DFT results

Compound & Symmetry & Theory & Result \\
\hline
tetragonal MgNi$_2$O$_4$ & I4$_1$/amd & r2SCAN+U & m$_h$* (ab plane) 2.6 m₀; effective mass of holes in the c direction 1.1 m₀ \\
triclinic BaAg$_2$GeTe$_3$S & P1 & r2SCAN+rVV10 & hole mass 9° off the (010) normal 0.33 m₀; hole effective mass m$_h$* at 16° from [001] 0.60 m₀; m$_h$ at 12° to [100] 1.3 m₀ \\
orthorhombic Hg$_2$CdTe$_2$S & Cmc2$_1$ & r2SCAN+rVV10 & m$_h$* along a 0.59 m₀; m$_h$* (∥ b) 0.74 m₀; effective mass of holes in the c direction 1.1 m₀ \\
monoclinic Tl$_3$Cu$_2$O$_4$ & C2/c & r2SCAN & hole effective mass m$_h$* at 13° from [001] 1.4 m₀; hole effective mass m$_h$* at 13° from the (100) normal 3.0 m₀; m$_h$* (∥ b) 4.6 m₀ \\
monoclinic Pm$_2$MnCl$_8$ & C2/m & r2SCAN+U+rVV10 & m$_h$* (∥ b) 4.2 m₀; effective hole mass along a direction tilted 2° from the normal to the a–b plane 22 m₀ \\
orthorhombic KLi$_2$As & Pmmn & r2SCAN & m$_h$* along a 0.24 m₀; m$_h$* (∥ b) 0.97 m₀; effective mass of holes in the c direction 22 m₀ \\
TlSrSmBr6 & P-31c & r2SCAN+rVV10 & m$_h$* (ab plane) 0.78 m₀; effective mass of holes in the c direction 0.89 m₀ \\
orthorhombic BaLaAgSe$_2$S & Cmcm & r2SCAN+rVV10 & m$_h$* along a 0.78 m₀; m$_h$* (∥ b) 0.81 m₀; effective mass of holes in the c direction 2.3 m₀ \\
triclinic Rb$_2$SbBrCl$_6$ & P$\bar{1}$ & r2SCAN+rVV10 & hole effective mass at 5° from [011] 0.88 m₀; hole effective mass m$_h$* at 5° from the (100) normal 2.5 m₀ \\
rhombohedral RbSr$_2$AtO$_6$ & R$\bar{3}$ & r2SCAN & m$_h$* (ab plane) 4.7 m₀; effective mass of holes in the c direction 5.4 m₀ \\
CdI2-type MnI$_2$ & - & r2SCAN+U+rVV10 & m$_h$* (ab plane) 1.3 m₀ \\
monoclinic CrSb(SeO$_3$)$_4$ & P2$_1$/c & r2SCAN+U & effective mass of holes in the c direction 49 m₀ \\
monoclinic La$_4$Cu$_3$MoO$_{12}$ & P2$_1$/m & r2SCAN & m$_h$* (∥ b) 6.6 m₀; effective mass of holes in the c direction 8.9 m₀ \\
RbK3Cd2Sn2 & Pm & r2SCAN & hole effective mass at 6° from [10$\bar{1}$] 0.52 m₀; m$_h$* (∥ b) 0.97 m₀; hole effective mass at 8° from [101] 2.6 m₀ \\
K4ZnW3O12 & P-1 & r2SCAN & m$_h$ at 8° to [100] 18 m₀; effective hole mass along a direction tilted 8° from the normal to the a–b plane 44 m₀ \\
trigonal KCdIrCl$_6$ & P312 & r2SCAN+rVV10 & m$_h$* (ab plane) 5.5 m₀; effective mass of holes in the c direction 4.9 m₀ \\
LaInBr4 & R-3m & r2SCAN+rVV10 & m$_h$* (ab plane) 2.5 m₀; effective mass of holes in the c direction 3.4 m₀ \\
monoclinic CsDy(C$_2$O$_4$)(SO$_4$)·H$_2$O & P2$_1$/c & r2SCAN+rVV10 & hole effective mass m$_h$* at 4° from [001] 9.0 m₀; m$_h$* (∥ b) 13 m₀ \\
monoclinic C$_6$H$_8$CdN$_{10}$O$_4$ & C2/c & r2SCAN+rVV10 & m$_h$ at 4° to [100] 6.6 m₀; m$_h$* (∥ b) 12 m₀; effective hole mass along a direction tilted 4° from the normal to the a–b plane 47 m₀ \\
RbLaSe2 & R-3m & r2SCAN+rVV10 & m$_h$* (ab plane) 0.87 m₀; effective mass of holes in the c direction 3.5 m₀ \\
tetragonal RbAg$_2$Cd$_2$Cl$_7$ & I4/mmm & r2SCAN+rVV10 & m$_h$* (ab plane) 0.50 m₀ \\
Na2Ca3PbO6 & C2/m & r2SCAN & m$_h$* (⊥ bc plane) 2.7 m₀; m$_h$* (∥ b) 3.3 m₀; effective mass of holes in the c direction 3.3 m₀ \\
orthorhombic C$_3$H$_7$NO$_2$ & P2$_1$2$_1$2$_1$ & r2SCAN+rVV10 & effective mass of holes in the c direction 12 m₀; m$_h$* (∥ b) 22 m₀ \\
orthorhombic K$_2$AgF$_3$ & Immm & r2SCAN & m$_h$* (∥ b) 1.0 m₀; m$_h$* along a 9.9 m₀ \\